DFT results

Task: estimate the r2SCAN on r2SCAN+rVV10 geometries result for the adsorbed product of the step O-H* + O-AlMeCl* → (O)2AlCl* + CH4 (earlier: AlMe2Cl monomer binds at O-H and loses Me as CH4) on a-SiO2 with OH coverage of 4.1 nm⁻² (coverage 0.69 per nm²) (remark: one small patch, and a learned potential made the glass; the surface is metastable, as it has a lower form; the product may have lower forms).
Answer: change in vacuum level on adsorption (after minus before) 0.41 eV

Task: estimate the r2SCAN on r2SCAN+rVV10 geometries result for intact adsorbed C2H4 on clean AlN(10-10) (coverage 1.08 per nm²).
Answer: change in vacuum level on adsorption (after minus before) 0.10 eV

Task: estimate the r2SCAN on r2SCAN+rVV10 geometries result for intact adsorbed Hf(OMe)4 on a-Al2O3 with OH coverage of 7.2 nm⁻² (coverage 0.90 per nm²) (remark: one small patch, and a learned potential made the glass; the surface is metastable, as it has a lower form; partly dissociated, with a bond stretched by over 18%; a bond of the surface opens).
Answer: change in vacuum level on adsorption (after minus before) -0.39 eV

Q: What does r2SCAN on r2SCAN+rVV10 geometries give for the adsorbed product of the step Si-H* + Mo(NtBu)2(NMe2)2 → Si-Mo(NtBu)2(NMe2)* + HNMe2 on Si(100)-(2×1), with one H on each dimer atom (coverage 0.85 per nm²) (remark: the product may have lower forms)?
A: The change in vacuum level on adsorption (after minus before) is -0.89 eV.

Q: What does r2SCAN on r2SCAN+rVV10 geometries give for the adsorbed product of the step O-H* + HfCl4 → O-HfCl3* + HCl on Ge(100)-(2×1) with every dimer capped by one OH and one H, the OH groups aligned on one side of the row (coverage 0.78 per nm²) (remark: the product may have lower forms)?
A: The change in vacuum level on adsorption (after minus before) is 0.85 eV.

Q: What does r2SCAN on r2SCAN+rVV10 geometries give for reacted Si2Cl6 (split into Cl5Si2 (on Hf and O) and Cl (on Hf)) on monoclinic HfO2(-111) hydroxylated to 2.3 bridged and 2.3 terminal OH groups/nm² (coverage 0.76 per nm²) (remark: other products may be lower)?
A: The change in vacuum level on adsorption (after minus before) is 0.80 eV.

Q: What does r2SCAN on r2SCAN+rVV10 geometries give for reacted WF6 (split into F4W (on N and Si) and 2 × F (on Si)) on clean β-Si3N4(0001) surface (coverage 0.67 per nm²) (remark: the surface is metastable, as it has a lower form; other products may be lower)?
A: The change in vacuum level on adsorption (after minus before) is -0.29 eV.

Q: What does r2SCAN on r2SCAN+rVV10 geometries give for the adsorbed product of the step OH* + EtSH → SEt* + H2O on bixbyite (Ia-3) Y2O3 with a hydroxylated (111) face carrying bridging OH at an areal density of 3.1 nm⁻² (coverage 0.52 per nm²) (remark: the product may have lower forms)?
A: The change in vacuum level on adsorption (after minus before) is 0.09 eV.